Task: estimate the LAK result for cubic TiFePb$_{2}$O$_{6}$ (titanium iron lead oxide) in Fm$\bar{3}$m, cubic.
Answer: density of states within about 0.2 eV of the Fermi level 0.169 states/eV per atom, spin polarisation near the Fermi level 88.58 % and largest spin moment on one atom 3.554 μB

Task: estimate the r2SCAN+SOC result for cubic Ti-Rh compound TiRh$_{7}$ in Fm$\bar{3}$m, cubic ((110) biaxial strain, ε = +1%) (remark: doubtful: the k-mesh, or the interpolation on it, may be too coarse).
Answer: density of states within about 0.2 eV of the Fermi level 0.874 states/eV per atom

Q: What does HSE06 hybrid DFT give for rhombohedral Pd-Au-Sn compound Pd$_{3}$Au$_{2}$Sn$_{3}$ in R$\bar{3}$m, rhombohedral (remark: doubtful)?
A: The density of states within about 0.2 eV of the Fermi level is 0.326 states/eV per atom.

Task: estimate the r2SCAN meta-GGA result for monoclinic Pd-Sn compound Pd$_{3}$Sn$_{4}$ in C2/m, monoclinic.
Answer: density of states within about 0.2 eV of the Fermi level 0.336 states/eV per atom

Task: estimate the optB88-vdW result for orthorhombic Cu2 Mg1 Si1 Te4 in Amm2 (same cell size and shape as MgCu₂GeTe₄).
Answer: density of states within about 0.2 eV of the Fermi level 0.311 states/eV per atom

Task: estimate the HSE06 hybrid DFT result for cubic Y-Au-Cd compound Y$_{2}$AuCd in Fm$\bar{3}$m, cubic.
Answer: density of states within about 0.2 eV of the Fermi level 0.496 states/eV per atom and mean Fermi velocity 6.714 10⁵ m/s

Task: estimate the HSE03 result for tetragonal Co-Ni compound CoNi$_{5}$ in P4/mmm, tetragonal ((001) biaxial strain, ε = +1.5%).
Answer: density of states within about 0.2 eV of the Fermi level 0.472 states/eV per atom, spin polarisation near the Fermi level -58.61 % and largest spin moment on one atom 2.147 μB

Task: estimate the AM05 result for tetragonal Mg-Hf-Sc compound Mg$_{2}$Hf$_{2}$Sc in I4/mmm, tetragonal.
Answer: density of states within about 0.2 eV of the Fermi level 0.925 states/eV per atom

Q: What does r2SCAN+rVV10 give for monoclinic PtTaS$_{2}$Se$_{2}$ in Cm, monoclinic?
A: The density of states within about 0.2 eV of the Fermi level is 0.559 states/eV per atom.

Q: What does DFT (PBEsol) give for monoclinic tantalum disilicide in C2/m, monoclinic (lattice fixed to that of TaAs$_{2}$)?
A: The density of states within about 0.2 eV of the Fermi level is 0.581 states/eV per atom.

Q: What does DFT-LDA give for tetragonal Nb-Ru-Mo compound NbRuMo$_{6}$ in P4/mmm, tetragonal?
A: The density of states within about 0.2 eV of the Fermi level is 0.911 states/eV per atom.

Task: estimate the rev-vdW-DF2 result for monoclinic PbTi$_{4}$SiN$_{2}$ in P2/m, monoclinic.
Answer: density of states within about 0.2 eV of the Fermi level 0.693 states/eV per atom

Task: estimate the HSE06 hybrid DFT result for hexagonal Ta-Ni compound TaNi$_{7}$ in P$\bar{6}$m2, hexagonal.
Answer: density of states within about 0.2 eV of the Fermi level 0.435 states/eV per atom, shear modulus (Hill average) 84.73 GPa, Young's modulus (Hill average) 225.6 GPa, elastic constant C11 350.2 GPa, elastic constant C12 173.5 GPa and elastic constant C13 140.4 GPa

Task: estimate the HSE06 hybrid DFT result for tetragonal CuGa$_{2}$Te$_{4}$ (copper gallium telluride) in I$\bar{4}$2m, tetragonal (relaxed from the Fmm2 structure).
Answer: density of states within about 0.2 eV of the Fermi level 0.398 states/eV per atom

Task: estimate the SCAN result for cubic La-Ru-Pb compound La$_{3}$RuPb in Pm$\bar{3}$m, cubic (lattice fixed to that of La$_{3}$RuSn).
Answer: density of states within about 0.2 eV of the Fermi level 0.527 states/eV per atom

Task: estimate the HISS result for tetragonal Ti-Nb-Mo-Ni compound Ti$_{2}$Nb$_{2}$MoNi in P4mm, tetragonal ((110) biaxial strain, ε = -3%).
Answer: density of states within about 0.2 eV of the Fermi level 0.728 states/eV per atom

Task: estimate the WC result for tetragonal La-Y-Ag compound LaY$_{3}$Ag$_{2}$ in P4/mmm, tetragonal (under uniaxial strain of +3.6% in the [110] direction).
Answer: density of states within about 0.2 eV of the Fermi level 1.181 states/eV per atom

Task: estimate the DFT-LDA result for tetragonal Sc-Ru-Co compound Sc$_{4}$RuCo in P4/mmm, tetragonal.
Answer: density of states within about 0.2 eV of the Fermi level 0.842 states/eV per atom, spin polarisation near the Fermi level -3.96 % and largest spin moment on one atom 0.246 μB

Task: estimate the r2SCAN meta-GGA result for Ni2SiGe in Fm-3m (at 8 GPa).
Answer: density of states within about 0.2 eV of the Fermi level 0.325 states/eV per atom and mean Fermi velocity 6.810 10⁵ m/s

Task: estimate the N12 result for hexagonal scandium polonide in P6$_{3}$/mmc, hexagonal.
Answer: density of states within about 0.2 eV of the Fermi level 1.018 states/eV per atom

Task: estimate the DFT (PBEsol) result for tetragonal Mn-Fe-Co compound Mn$_{3}$FeCo$_{4}$ in P4/mmm, tetragonal.
Answer: density of states within about 0.2 eV of the Fermi level 0.775 states/eV per atom, spin polarisation near the Fermi level 70.54 %, largest spin moment on one atom 2.826 μB, magnetocrystalline anisotropy (positive for an easy axis) -0.003 meV/atom, magnetocrystalline anisotropy per volume (positive for an easy axis) -0.051 MJ/m³ and orbital moment of the most magnetic element 0.012 μB

Q: What does DFT (PBEsol) give for rhombohedral Pt-Cu-Al compound Pt$_{2}$Cu$_{3}$Al$_{2}$ in R3m, rhombohedral?
A: The density of states within about 0.2 eV of the Fermi level is 0.424 states/eV per atom.

Task: estimate the DFT-LDA result for rhombohedral Ta-W compound Ta$_{7}$W in R$\bar{3}$m, rhombohedral.
Answer: density of states within about 0.2 eV of the Fermi level 1.167 states/eV per atom

Q: What does rev-vdW-DF2 give for monoclinic BiVSe$_{4}$ (bismuth vanadium selenide) in C2/m, monoclinic?
A: The density of states within about 0.2 eV of the Fermi level is 0.618 states/eV per atom, the spin polarisation near the Fermi level is 43.09 % and the largest spin moment on one atom is 0.722 μB.

Q: What does rSCAN give for tetragonal trichromium dicarbide in P4/mbm, tetragonal ((110) biaxial strain, ε = +0.5%)?
A: The density of states within about 0.2 eV of the Fermi level is 0.881 states/eV per atom.

Q: What does vdW-DF-C09 give for PdCuAuIn in Pmmm?
A: The density of states within about 0.2 eV of the Fermi level is 0.387 states/eV per atom and the mean Fermi velocity is 7.414 10⁵ m/s.

Q: What does DFT (PBEsol) give for tetragonal BaZnSb$_{2}$ (barium zinc antimonide) in I4/mmm, tetragonal (lattice fixed to that of BaZnBi$_{2}$)?
A: The density of states within about 0.2 eV of the Fermi level is 0.213 states/eV per atom.

Task: estimate the BEEF-vdW result for orthorhombic Pb$_{3}$Ni$_{2}$O$_{5}$ (lead nickel oxide) in Cmmm, orthorhombic.
Answer: density of states within about 0.2 eV of the Fermi level 0.505 states/eV per atom and largest spin moment on one atom 0.217 μB

Q: What does v2-sregTM give for FeRhCo2 in P4/mmm?
A: The density of states within about 0.2 eV of the Fermi level is 0.907 states/eV per atom, the mean Fermi velocity is 3.597 10⁵ m/s, the spin polarisation near the Fermi level is -43.47 % and the largest spin moment on one atom is 2.859 μB.

Task: estimate the HISS result for DyCu2Pb in Fm-3m.
Answer: density of states within about 0.2 eV of the Fermi level 1.769 states/eV per atom, spin polarisation near the Fermi level -88.32 % and largest spin moment on one atom 4.890 μB

Task: estimate the r2SCAN+D4 result for rhombohedral GaBiSe$_{2}$Te in R3m, rhombohedral (at 8 GPa).
Answer: density of states within about 0.2 eV of the Fermi level 0.185 states/eV per atom

Q: What does r2SCAN meta-GGA give for tetragonal Mo-Zn-Cu compound MoZn$_{2}$Cu in I4/mmm, tetragonal?
A: The density of states within about 0.2 eV of the Fermi level is 0.505 states/eV per atom, the mean Fermi velocity is 3.871 10⁵ m/s, the spin polarisation near the Fermi level is -43.02 % and the largest spin moment on one atom is 1.142 μB.